Computed values

At the LDA (VWN) level, SnZrSe₂Te₂ (No. 10) shows a density of states N(E) averaged over approximately E_F ± 0.2 eV of 0.460 states/eV per atom. According to rSCAN, Bi2RuAlO6 (R-3) has a density of states N(E) averaged over approximately E_F ± 0.2 eV of 0.418 states/eV per atom, a spin polarization ratio near the Fermi energy of -99.87 % and a maximum local spin moment of 0.768 μB. At the AM05 level, Cu3Ga (Fm-3m) shows a density of states N(E) averaged over approximately E_F ± 0.2 eV of 0.263 states/eV per atom and a Fermi-surface average of v_F of 11.92 10⁵ m/s. At the DFT (r2SCAN) level, ZnCuO₂ (No. 141) shows a density of states N(E) averaged over approximately E_F ± 0.2 eV of 0.212 states/eV per atom, a spin polarization ratio near the Fermi energy of -98.47 % and a maximum local spin moment of 0.620 μB. According to SCAN+rVV10, ordered Sn₀.₅Si₂.₅C (No. 25) (+5.4% shear, axes [010] and [100]) has a density of states N(E) averaged over approximately E_F ± 0.2 eV of 0.263 states/eV per atom, an elastic strain energy of 11.19 meV/atom and a shear stress τ of 4.359 GPa. At the hybrid DFT (HSE06) level, MoNb₇ (No. 123) (biaxial ε_∥ = +1.5%, (110) plane) shows a density of states N(E) averaged over approximately E_F ± 0.2 eV of 1.034 states/eV per atom and a mean in-plane stress σ_∥ (positive = tensile) of 2.430 GPa. At the DFT (r2SCAN) level, rocksalt cadmium telluride (No. 225) (+1.6% strain along [001], no Poisson relaxation) shows a density of states N(E) averaged over approximately E_F ± 0.2 eV of 0.417 states/eV per atom, a Fermi-surface average of v_F of 4.974 10⁵ m/s, an elastic strain energy of 1.618 meV/atom and a tension-positive uniaxial stress of 1.370 GPa. According to DFT (PBEsol), Sc₂In₃P₅ (No. 166) has a density of states N(E) averaged over approximately E_F ± 0.2 eV of 0.224 states/eV per atom.